DFT results

Within GGA-PBEsol, Sn6S5Se in C2/m is found to have a formation energy of -0.5 eV/atom. NaCaLaBr6 in P3 (biaxially strained by -2.25% in the (11-20) plane) was studied in SCAN0, where its theoretical smallest direct gap equals 5.945 eV.